## MgHf<sub>2</sub>Ni<sub>2</sub> intermetallic in P4/mbm, no. 127, (100) surface plane, d<sub>slab</sub> = 7.2 Å
DFT (r2SCAN) results
surface energy γ: 2.1 J/m^2

## Ca<sub>3</sub>Pd<sub>2</sub>Sn<sub>3</sub> intermetallic in C2/m, no. 12, (010) surface plane, d<sub>slab</sub> = 11.5 Å
DFT (r2SCAN) results
E<sub>vac</sub> − E<sub>F</sub>: 4.0 eV

## Al<sub>5</sub>LiS<sub>4</sub>Se<sub>4</sub> in P-42m, no. 111
PET-OMAD-S (machine-learned potential) results
formation energy from the elements: -1.0 eV atom⁻¹

## MgS<sub>2</sub>Se<sub>4</sub>Zn<sub>5</sub> in Cm, no. 8, neutral Zn vacancy defect (site 1 of 5), vs. pure elements, 24 atoms/cell
OFR2 results
remark: doubtful: it includes the strain energy of another functional's geometry
formation enthalpy: 3.6 eV

## ordered Sr<sub>0.5</sub>Ca<sub>0.5</sub>ZrO<sub>3</sub> in I-42m, no. 121
MACE-MPA-0+D3(BJ) (machine-learned potential) results
energy of mixing ΔE<sub>mix</sub> (reference states: SrZrO<sub>3</sub> and CaZrO<sub>3</sub>, both in space group I4/mcm): -1.986 meV atom⁻¹

## NiO<sub>3</sub>Si in C2/c, no. 15, neutral O vacancy defect (site 3 of 3), vs. pure elements, 40 atoms/cell
DFT (PBEsol) results
formation enthalpy: 5.2 eV

## ScAsSe in Pnma
PET-OMAD-S (machine-learned potential) results
min. optical phonon freq. at Γ (imag. as negative): 89.35 1/cm

## Gd<sub>2</sub>Nb<sub>2</sub>O<sub>7</sub>P in P1, no. 1, well-separated dopants
PBEsol+SOC results
remark: doubtful
net μ<sub>spin</sub> per cell: 27.82 Bohr magnetons
maximum spin magnetic moment on a single atom: 6.739 Bohr magnetons
largest magnitude of the atomic orbital moment μ<sub>L</sub>: 0.025 Bohr magnetons

## Ta<sub>12</sub>Cr intermetallic in R-3m, no. 166
DFT (r2SCAN) results
DOS near E<sub>F</sub> (about ±0.4 eV): 0.751 states/eV per atom

## AgAl in Fmm2, Cu substituting for Ag (site 2 of 4), 1 in 12
DFT (PBEsol) results
remark: doubtful: it relaxed to a cell whose proportions differ from the given one's by over 8%
DOS near E<sub>F</sub> (about ±0.4 eV): 0.352 states/eV per atom

## BaMg<sub>2</sub>PtAu intermetallic in I4mm, no. 107, (100) surface plane, d<sub>slab</sub> = 6.6 Å
vdW-DF3-opt1 results
remark: doubtful: it includes the strain energy of another functional's geometry
surface energy γ: 0.9 J/m^2

## Ir<sub>4</sub>Ni<sub>5</sub> intermetallic in I4/mmm, no. 139, (100) surface plane, d<sub>slab</sub> = 7.8 Å
PET-OMat-S (machine-learned potential) results
surface energy γ: 2.9 J/m^2